Computed values

rev-vdW-DF2 gives the dissociation of star-shaped C4* into CCC* and C* on Mo(110) (star-C4: three bare carbon atoms around a fourth) (remark: not checked against measurements) a ΔE_rxn (species adsorbed separately) of -1.58 eV.
PBEsol ΔSCF on r2SCAN+rVV10 geometries predicts that a Cl atom (in AlCl2H5HfN3; bonded to Al) of the adsorbed product of the step Hf-N-H* + AlCl3 → Hf-N-AlCl2* + HCl (earlier: HfCl4 binds at N-H and loses Cl as HCl, then NH3 replaces the grafted group's Cl with NH2, releasing HCl (three times)) on β-Si3N4(0001) with 6.0 NH2 and 6.0 NH per nm² (coverage 0.67 per nm²) (remark: not checked against measurements; the product may have lower forms) has a Cl 2p3/2 binding energy minus that of Cl bonded to Al in gaseous AlCl₃ of -3.84 eV.
HSE06 on r2SCAN+rVV10 geometries gives a freestanding (010)-oriented Hf₀.₅Zr₀.₅O₂ thin film 6 cation layers thick, cut from the ferroelectric orthorhombic Pca2_1 phase ([001] polar axis, layer-by-layer Hf/Zr ordering, peroxide-type O adsorption on both faces (1 added O per face per 27 Å²)) (remark: not checked against measurements; the k-mesh can miss a band edge) an E_EA from the bulk CB edge on the high-vacuum-level side of the film of 2.82 eV and an EA (bulk band edge, lower-vacuum-level surface) of 2.71 eV.
r2SCAN+rVV10 predicts that the reaction O-InMe2* + NH2 → O-InMe(CH2)* + NH3 (hydrogen abstraction by a radical; following O-H* + InMe3 → O-InMe2* + CH4; the grafted In is bonded to one O and one OH of the surface) on (101)-oriented alpha-cristobalite SiO₂ with a silanol number of 4.9 OH/nm2 (all single silanols) (1.63 nm² supercell) (remark: not checked against measurements; no other adsorption site was searched) has a reactant E_ad (negative for exothermic adsorption) of -0.25 eV.
r2SCAN with semicore states predicts that an In atom (bonded to 5 O at 2.04 to 2.22 Å) in amorphous In-Ga mixed oxide with a molar In-to-Ga ratio of 2:1 (defect-free quenched configuration #1) (remark: such values missed their lab check, which had only other elements; a learned potential made the glass) has a ¹¹⁵In quadrupole coupling C_Q (eQV_zz/h) of -131 MHz.
PBE0-D3(BJ) gives the gas-phase reaction ZnH(OH) → ZnH + OH a d_reactant(Zn-O), leaving ligand of 1.765 Å, a total Wiberg-Mayer bond index to the leaving ligand of 0.40, a relaxed force constant of the dissociating bond of 359 N/m, a Σq_Bader over the atoms of the leaving ligand, reactant state of -0.64 e and a D_e (frozen fragment geometries) of 429 kJ mol⁻¹.
LAK + Landauer transport predicts that the (-1 1 -5)/(2 -1 4) asymmetric boundary (θ = 31°) in the C54 phase of TiSi₂ (axis convention a < b < c) (remark: the same calculation in r2SCAN missed its lab check on pure metals' clean boundaries) has an area-normalized resistance of 2.05 fΩ m², a 1 − T̄ for electrons incident from the (-1 1 -5) grain (T̄ = mean transmission probability) of 53.4 %, a 1 − T̄ for electrons incident from the (2 -1 4) grain (T̄ = mean transmission probability) of 56.3 % and a Landauer conductance per unit area of 0.2670 ×10¹⁵ S/m².
r2SCAN+rVV10 predicts that monoclinic (P21/c) HfO2 (clamped to the polar phase's (011) plane at +3% biaxial strain, in its own lowest orientation) has a mean BEC of Hf of 5.16 e and a mean BEC of O of -2.58 e.
ωB97M-V//ωB97X-D3(BJ) predicts that the gas-phase dissociation Al(tBu)Cl2 → AlCl2 + tBu (remark: not checked against measurements) has a bond cleavage energy at 0 K of 3.09 eV.
B2GP-PLYP-D3(BJ)//ωB97X-D3(BJ) predicts that the dissociative attachment process e + CH₂Cl₂ → Cl⁻ + CH₂Cl in the gas phase (remark: not checked against measurements) has a 0 K thermochemical threshold energy of -0.27 eV.
r2SCAN+rVV10 gives the reaction GeH3* → GeH2* + H* (decomposition of an adsorbed fragment; the group's H moves to a surface Si atom that is three or more bonds from its site, and its Ge atom bonds to a surface Si atom that is bonded to its site) at the two atoms of one dimer (Si-GeH3 and Si-H) on otherwise clean Si(001)-2×1 under −1.5% in-plane strain (2.29 nm² surface cell) (remark: this method missed its lab check on barriers; a bare dimer is flat rather than buckled in some state; a lower path may exist; its electronic state is in doubt; other bonds change too; the path was followed in a higher electronic state) an energy barrier of 0.80 eV, a reverse barrier of 0.86 eV and a max(E_j − E_i) over all states i and later states j of the reaction path of 0.80 eV.
scalar-relativistic PBE0 predicts that the Ca + Rb system (two neutral atoms in free space) (energies in the center-of-mass system, classical scattering by the repulsive branch of the lowest state identified) (remark: not checked against measurements) has a momentum-transfer cross section at 100 eV of 4.51 Å², a momentum-transfer cross section at 300 eV of 2.57 Å², a momentum-transfer cross section at 1000 eV of 1.24 Å² and a momentum-transfer cross section at 3000 eV of 0.595 Å².
optB88-vdW//rev-vdW-DF2 gives adsorbed CH₃CH(CH₂)CH₃ on Al-terminated RuAl(100) (remark: the same calculation in rev-vdW-DF2 missed its lab check) a formation energy w.r.t. CH₄(g) + H₂(g) of 1.73 eV.
HSE06-D3(BJ)//r2SCAN+rVV10 with a CCSD(T) cluster correction gives the reaction SiH3(g) + H* → SiH4(g) (abstraction by a radical) at a surface C atom on 4H-SiC(000-1) surface covered with H atoms (0.98 nm² supercell) (remark: r2SCAN+rVV10 missed its lab check on barriers) an activation energy E_a measured from the adsorbed state of 0.67 eV, an energy of the transition state with respect to the infinitely separated reactants of 0.45 eV, a reverse barrier from the adsorbed products of 0.20 eV and an effective activation barrier E_eff (maximum height of any state above any preceding state, desorption included) of 0.67 eV.
PBEsol + transition-state theory with r2SCAN vibrations gives yttrium monosilicide (YSi) (Cmcm) (0.2 atomic percent excess yttrium) (remark: the same calculation in r2SCAN missed its lab check on diffusion in compounds; a lower path may exist) an E_a of Y net-transport diffusivity (not tracer) at 300 °C, ∥ c of 2.41 eV, a log10 D_Y (cm²/s) at 100 °C, ∥ c, net transport, not tracer of -35.7, a log10 D_Y (cm²/s) at 300 °C, ∥ c, net transport, not tracer of -24.4 and a log10 D_Y (cm²/s) at 400 °C, ∥ c, net transport, not tracer of -21.2.
rev-vdW-DF2//r2SCAN+rVV10 predicts that the reaction Y(NMe2)* + F* + Ga(NMe2)3(g) → Y(NMe2)2* + GaF(NMe2)2(g) at a top Y atom (originally bonded to 8 F) on (010) YF₃ (1.66 nm² surface cell) (remark: not checked against measurements; a state may be metastable) has an energy of reaction for ligand uptake of 0.82 eV.
PBEsol ΔSCF on r2SCAN+rVV10 geometries gives a C atom (in C6H14NSi; bonded to 3 H and C; one of 4 alike) of reacted SiH3(NiPr2) (split into C6H14NSi (on Ru) and 3 × H (on Ru)) on adsorbate-free Ru (0001) facet (0.99 nm⁻² coverage) (remark: not checked against measurements; other products may be lower; the hole is probably overscreened in this small cell; a charge-transfer final state, so the main line may lie higher) a C 1s core-level shift relative to C bonded to 3 H and one C in gas-phase SiH₃(NiPr₂) after adding the work function of the adsorbate-free surface of -0.54 eV.
LAK on r2SCAN geometries predicts that a Zn atom (bonded to 5 O at 1.95 to 2.28 Å) in amorphous Ga-Zn mixed oxide with a molar Ga-to-Zn ratio of 1:5 (defect-free quenched configuration #1) (remark: such values missed their lab check; a learned potential made the glass) has a zinc-67 quadrupolar coupling C_Q of -26.7 MHz.
GGA-PBEsol gives wurtzite AlN co-doped with Ca on 8.33% of cation sites and O on 8.33% of anion sites (zero pressure, one Al₄₄Ca₄N₄₄O₄ SQS) (remark: the same calculation in r2SCAN+rVV10 missed its lab check) a high-frequency dielectric constant perpendicular to the c axis of 4.56 and an ion-clamped dielectric constant parallel to c of 4.77.
HSE06-D3(BJ)//r2SCAN+rVV10 gives the reaction NH3(g) → NH2* + H* (dissociative adsorption) at two bonded surface atoms (bare Ge and bare Ge) on hydrogen-passivated germanium (110) surface outside the reaction site (1.36 nm² surface cell) (remark: r2SCAN+rVV10 missed its lab check on barriers) an E_a from the adsorbed state of 1.63 eV, a TS energy vs. separated reactants of 0.41 eV and a reverse barrier of 1.57 eV.
r2SCAN-D4/SMD//B3LYP-D4 predicts that the joint attack of HF and H₃O⁺ on Si(OH)₃-OGa(OH)₂(H₂O) (a cluster representing gallium silicate) that breaks the Si–O bond in water (1 M pre-complexed etchant, +3 explicit H2O, associative route) (remark: this method missed its lab check; includes the metal's uptake of water; the metal may hold too few waters; forms with a further bridge, which can be much lower, were left out) has a Gibbs free energy of the third intermediate (adduct) relative to the separated reactants at 25 °C of -3.6 kJ mol⁻¹, a ΔG(INT4) vs. separated reactants (adduct, 25 °C) of -15.0 kJ mol⁻¹, a ΔG(TS5, Si-O breaking) at 25 °C relative to separated reactants of -0.8 kJ mol⁻¹ and a ΔG(separated reactants → product complex) at 25 °C of -32.6 kJ mol⁻¹.
PBEsol ΔSCF on r2SCAN+rVV10 geometries gives a surface O atom (bonded to 3 Al, and to Al of the adsorbate; 0.2 Å below the adsorbate-free surface's top heavy atom; one of 3 alike) beside intact adsorbed AlMe2(OiPr) on clean (0001) face of Al₂O₃ in the alpha phase (0.73 nm⁻² coverage) (remark: its lab check passed, but had no case like this; at best metastable, as a reacted form is lower) an E_B(O 1s) (adsorbate-free surface E_vac = 0, calibrated to one experimental line) of 536.30 eV and a XPS chemical shift of O 1s from the substrate component of 0.84 eV.
HSE06 on r2SCAN geometries predicts that an O atom (bonded to 1 In, 2 Ga and 1 Zn; 3.36 Å from the defect) at interstitial H (charge -1; as a hydroxyl; nearest metals Zn at 2.5 Å, In at 2.7 Å, Ga at 2.7 Å, Ga at 2.9 Å and Ga at 3.0 Å) in amorphous mixed oxide of indium, gallium and zinc in the atomic proportions 2:1:2 (remark: such values missed their lab check; a learned potential made the glass; it may ionize in a larger cell; metals trap two of the electrons, and in HSE06 such forms are almost never as stable as charge +1; includes a lasting rearrangement of the glass) has a ¹⁷O quadrupole coupling C_Q (eQV_zz/h) of 5.34 MHz.
harmonic transition-state theory on RPBE//rev-vdW-DF2 gives the reaction NbBr2* → NbBr* + Br* on Si-terminated NbSi2(10-12) (remark: the surface itself rearranges) a log10 of the forward rate constant in s⁻¹ at 200 °C of 13.0, a log10 of the forward rate constant in s⁻¹ at 300 °C of 13.1 and a log10 of the forward rate constant in s⁻¹ at 400 °C of 13.1.